DFT results

hafnium diselenide (HfSe2), 2D sheet, two monolayers in the same orientation, selenium above selenium by PBE0@PBE -> computed smallest direct gap 3.083 eV
Al2GaP2As [No. 44] by GFN1-xTB (tight binding) -> volume 21.8 Å³ per atom